Simulation summary

WO(P2O7) [No. 12], N replacing O, atomic position 4i: 0.37, 0, 0.19 | HSE | transition level above valence band (+1/0) 0.54 eV | transition level below conduction band (+1/0) 3.05 eV | transition level above valence band (0/-1) 1.57 eV | transition level below conduction band (0/-1) 2.02 eV